[r²SCAN+rVV10] Sr2Te5Cl2 (Cmcm): density = 5.30 g/cm³, energy above competing phases = 87 meV/atom, cohesive energy = 3.43 eV/atom, states at Fermi level = 0.23 per eV per atom
[r²SCAN] Au3InO6 (C2/m): density = 9.61 g/cm³, energy above competing phases = 13 meV/atom, cohesive energy = 3.56 eV/atom